DFT results

Q: What does DFT (r2SCAN) give for S at the Σ11 (113)[1-10] symmetric tilt grain boundary in fcc Cu (substituting for Cu, 4.72 solute atoms per nm²)?
A: The minimum S–Cu separation is 2.37 Å, the q<sub>Bader</sub>(S solute) is -0.73 e and the normal expansion relative to the clean grain boundary is 0.05 Å.